## La5ScSb6 in C2/m
M06-SX results
computed bandgap: 0.0 eV

## CoCuO4 in I41md, at 4 GPa
hybrid DFT (HSE06) results
computed bandgap: 0.0 eV